* H2 on Si/Ti-terminated Ti5Si3(0001): rev-vdW-DF2 (remark: this method missed its lab check; the program warned about an electronic state) surface binding energy of the adsorbate, Eb (negative if bound) -0.38 eV
* aqueous conversion of [GaF2(OH)(H2O)3] (octahedral, singlet) to [GaF2(OH)(H2O)] (tetrahedral, singlet), H₂O(l) used to balance the equation: PBE0-D3(BJ)/SMD//B3LYP-D4 with no outer waters (remark: not checked against measurements) standard Gibbs free energy change at 25 °C -13.0 kJ/mol
* *SiH2Cl2 → *SiH2Cl + *Cl on NiSi2(111) (Si-terminated): RPBE//rev-vdW-DF2 transition-state energy referenced to the vapour-phase reactant 1.04 eV
* decomposition of surface-bound SiCl2 to surface-bound SiCl and chlorine adatom on Rh(211): rev-vdW-DF2 (remark: not checked against measurements) reaction energy with each species adsorbed separately -1.20 eV